SrF2 [Pnma] by r2SCAN meta-GGA → elastic shear modulus 30 GPa, elastic modulus 78 GPa; vs lab value: SrF2 (Fm-3m): shear modulus 34.5 GPa, Young's modulus 85 GPa (single crystal)
ordered Ga1.5Al0.5O3 [Ia-3, #206] by r2SCAN meta-GGA → elastic shear modulus 105 GPa, elastic modulus 270 GPa
TiMg2O4 [Pnma, #62] by HSE06 hybrid DFT → calculated minimum direct band gap 6.25 eV
Hf2Y2N3F2 [R-3m, #166] by r2SCAN meta-GGA → mean atomic volume 13.2 Å³ per atom